Calculated properties

Crystal, Space group, System, Theory, Remark, Result
ordered Mg0.5Cd0.5Se, P3m1, vanadium substituting for magnesium, r2SCAN+rVV10 with HSE06 band edges, -, emission FWHM at room temperature for hole capture in charge state 0 0.37 eV
alpha-PbO2-type SnO2, Pbcn, "(110) surface, ending in O over Sn", r2SCAN, -, specific surface energy 1.52 J m-2
cubic K2MnF6, -, "(110) facet, outermost layer 2 F, subsurface K2MnF2, from the bulk band edges", HSE06, -, ionisation energy 10.30 eV
PbIBr, Pnma, "tellurium substituting for iodine, under the most favorable growth conditions for the defect", r2SCAN+rVV10 with HSE06 band edges, further charges may be stable, "E_f(q = +3, EF = E_VBM) -1.44 eV; E_f(q = +2, EF = E_VBM) -0.12 eV; E_f(q = +1, EF = E_VBM) 0.45 eV; E_f(q = 0, EF = E_VBM) 1.36 eV; E_f(q = -1, EF = E_VBM) 2.48 eV"